DFT results

| Compound | Symmetry | System | Method | Remark | Result |
|---|---|---|---|---|---|
| orthorhombic Ge3Si2Sn | No. 44 | neutral V_Ge (next to 2 Ge and 2 Sn), pure-element reservoirs, 30-atom supercell | SevenNet-l3i5 (machine-learned potential) | - | E_f 1.0 eV |
| monoclinic O2Si | No. 5 | neutral V_O (site 1 of 5), O-rich environment, 24 atoms per supercell | DFT (PBEsol) | doubtful | E_f 5.6 eV |
| monoclinic AlInP2 | No. 8 | (0 1 0) surface, 4.0 Å thick | DFT (PBEsol) | - | nearest-neighbor distance averaged over all atoms 2.351 Å; z_max − z_min of the slab's atomic positions 2.860 Å; minimum interatomic distance 2.305 Å |
| tetragonal NaPd2Sc | No. 123 | - | PET-OMAD-S (machine-learned potential) | - | softest optical mode frequency at q = 0 (negative if unstable) 91.00 1/cm |
| CrB-type SrSi | Cmcm | (100) surface, 4.8 Å film | DFT (PBE) | - | calculated band gap 0.0 eV |
| HgAs2O6 | P-31m | (11-20) surface, 7.4 Å film | DFT (PBE) | - | CBM depth below vacuum 5.1 eV |
| cubic As3Ga4N | No. 215 | - | PET-OMAD-S (machine-learned potential) | - | B_0 82 GPa |
| tetragonal PSnSr | No. 129 | (1 0 0) surface, 10.8 Å thick | r2SCAN meta-GGA | - | vacuum work function 3.6 eV |
| monoclinic NbO5Ta | No. 8 | neutral V_Ta, 28-atom supercell | DFT (PBE) | doubtful | net μ_spin per cell 5.002 μ_B; maximum site-projected spin moment 1.198 μ_B |
| ZrTiO4 | P2/c | (001) surface, 7.6 Å film | DFT (PBEsol) | - | CBM depth below vacuum 3.7 eV |
| monoclinic Bi2Ni3Sn2 | No. 12 | - | DFT (PBEsol) | - | B_0 100 GPa |
| rhombohedral Cu3S3SeV | No. 160 | - | PET-OMat-S (machine-learned potential) | - | cell volume per atom 20 Å³ per atom |
| LiGe2N3 | Cmc21 | - | PET-MAD-S 1.6 (machine-learned potential) | - | heat of formation -0.5 eV per atom |
| Mo2SSe3 | P-6m2 | Cl substituting for S, 1 in 6 | PBE+D3(BJ) | - | substitutional energy 1.3 eV |
| ScZnAlO4 | R3m | (11-20) surface, 4.9 Å film | HSEsol | - | calculated minimum direct band gap 4.074 eV |
| tetragonal CuPSiZr | No. 129 | (1 0 0) surface, 5.3 Å thick | r2SCAN meta-GGA | - | electronic DOS in a window of about ±0.2 eV centered on the Fermi energy 0.674 states/eV per atom |